First-principles data

With HSE, we obtain for a neutral Ni vacancy in Mg4RhNi (P4/mmm) (24-atom cell, from the pure elements) (remark: doubtful: it includes the strain energy of another functional's geometry) a ΔEf of 0.84 eV.